{"formula": "MoN (molybdenum mononitride)", "sg": "Pnma", "case": "diffusion of interstitial Sn, cell edges ordered b < c < a", "xc": "PBEsol on r2SCAN geometries", "remark": "not checked against measurements; the perfect host can distort, which makes this less sure", "energy barrier for migration parallel to [010] [eV]": 3.11, "activation energy for migration in three dimensions [eV]": 3.56, "solution energy at the highest saddle point, relative to bulk Sn [eV]": 14.10}
{"formula": "NbB2 (niobium diboride)", "sg": "P6/mmm", "case": "Re diffusion via vacancies, Nb-site substitutional–vacancy pair, vacancy also on the Nb site", "xc": "PBEsol on r2SCAN geometries", "remark": "not checked against measurements; activation energies built on it missed their lab check", "Em in the (001) plane [eV]": 5.42, "Em (3D), upper bound [eV]": 8.29, "highest saddle-point energy for solute jumps, relative to the most stable solute–vacancy pair [eV]": 4.54}
{"formula": "V2AlC (vanadium aluminum carbide)", "sg": "P63/mmc", "case": "Nb diffusion via vacancies, Al-site substitutional–vacancy pair, vacancy also on the Al site", "xc": "PBEsol on r2SCAN geometries", "remark": "not checked against measurements; activation energies built on it missed their lab check", "Em in the (001) plane [eV]": 1.05, "highest saddle-point energy for solute jumps, relative to the most stable solute–vacancy pair [eV]": 1.05}
{"formula": "AlSc", "sg": "Pm-3m", "case": "Cr diffusion via vacancies, Sc-site substitutional–vacancy pair, vacancy also on the Sc site", "xc": "RPBE on r2SCAN geometries", "remark": "not checked against measurements; the whole cell distorts, so it may depend on the cell's size; an upper bound; activation energies built on it missed their lab check", "activation energy for migration in three dimensions [eV]": 1.40, "highest saddle-point energy for solute jumps, relative to the most stable solute–vacancy pair [eV]": 1.32}
{"formula": "Al3Ru2", "sg": "I4/mmm", "case": "Na diffusion via vacancies, Ru-site substitutional–vacancy pair, vacancy also on the Ru site", "xc": "RPBE on r2SCAN geometries", "remark": "not checked against measurements; an upper bound; activation energies built on it missed their lab check", "Em in the (001) plane [eV]": 3.17, "Em (3D), upper bound [eV]": 6.22, "highest saddle-point energy for solute jumps, relative to the most stable solute–vacancy pair [eV]": 1.57}
{"formula": "diffusion of the pair of substitutional Al and a vacancy on Ta sites in bulk WC-type TaN", "xc": "r²SCAN", "remark": "not checked against measurements; not relaxed in its magnetic state", "Em [eV]": 3.39}
{"formula": "AlOs", "sg": "Pm-3m", "case": "Mo diffusion via vacancies, Al-site substitutional–vacancy pair, vacancy also on the Al site", "xc": "optB86b-vdW on r2SCAN geometries", "remark": "not checked against measurements; activation energies built on it missed their lab check", "activation energy for migration in three dimensions [eV]": 4.77, "highest saddle-point energy for solute jumps, relative to the most stable solute–vacancy pair [eV]": 4.77}
{"formula": "IrSi (iridium monosilicide)", "sg": "Pnma", "case": "diffusion of interstitial Fe, short axis b, intermediate axis a, long axis c", "xc": "r²SCAN", "remark": "not checked against measurements", "energy barrier for migration parallel to [010] [eV]": 1.84, "Em in the (100) plane [eV]": 1.90, "activation energy for migration in three dimensions [eV]": 2.04, "solution energy at the highest saddle point, relative to bulk Fe [eV]": 3.31}
{"formula": "rutile SnO2", "sg": "P42/mnm", "case": "Ge migration by the vacancy mechanism, path: the lowest for long-range travel, on Sn's site, paired with a vacancy of Sn, charge -4", "xc": "HSE", "remark": "depends on the cell's size; not checked against measurements", "migration energy [eV]": 2.64}
{"formula": "N3Ta4", "sg": "I4/mmm", "case": "diffusion of interstitial Nb, ordered-vacancy NaCl-type structure", "xc": "optB86b-vdW on r2SCAN geometries", "remark": "not checked against measurements", "Em in the (001) plane [eV]": 2.13, "activation energy for migration in three dimensions [eV]": 2.85, "solution energy at the highest saddle point, relative to bulk Nb [eV]": 10.70}
{"formula": "theta-aluminum oxide", "case": "diffusion of interstitial Sn, path: the lowest for long-range travel along one line, charge 0", "xc": "HSE", "remark": "not checked against measurements", "migration energy [eV]": 0.49}
{"formula": "RhSi (rhodium silicide)", "sg": "Pnma", "case": "diffusion of interstitial W, short axis b, intermediate axis a, long axis c", "xc": "PBEsol on r2SCAN geometries", "remark": "not checked against measurements", "energy barrier for migration parallel to [010] [eV]": 1.00, "Em in the (100) plane [eV]": 1.44, "activation energy for migration in three dimensions [eV]": 1.55, "solution energy at the highest saddle point, relative to bulk W [eV]": 5.73, "energy cost of the true interstitial over the most stable form, where it replaces a host atom on its site [eV]": 0.69, "Em for the direct interstitial mechanism, solute never residing on a host site [eV]": 0.32}